Computed values

Crystal, Case, Functional, Remark, A(¹⁹⁷Au) principal value (smallest in magnitude) [MHz], A(¹⁹⁷Au) principal value (second largest in magnitude) [MHz], Largest-magnitude principal value of the ¹⁹⁷Au hyperfine tensor [MHz], Core-polarization part of the isotropic ¹⁹⁷Au hyperfine coupling [MHz]
wurtzite ZnO, "Au at the Zn position, charge +2, spin 1/2, about Cs symmetry, nucleus: Au with 5 O at 2.01 to 2.31 Å, part of the defect, 2.31 Å from the atom with the most spin", HSE06, "transition-metal guests' couplings missed their lab check; the orbital term is left out, and may be large", -2.38, -31.1, -38.8, -33.9
monoclinic HfO₂, "Au interstitial, charge 0, spin 1/2, about C1 symmetry, nucleus: Au with 3 O at 2.17 to 2.35 Å and 4 Hf at 2.59 to 2.81 Å, part of the defect and with the most spin", HSE06, transition-metal guests' couplings missed their lab check; this charge is never the stable one, 1609, 1610, 1623, 6.91
beta-Si₃N₄, "Au at the Si position, charge -2, spin 1/2, about C1 symmetry, nucleus: Au with 4 N at 2.04 to 2.16 Å, part of the defect and with the most spin", HSE06, "transition-metal guests' couplings missed their lab check; the orbital term is left out, and may be large", -7.57, -59.3, -96.8, -68.0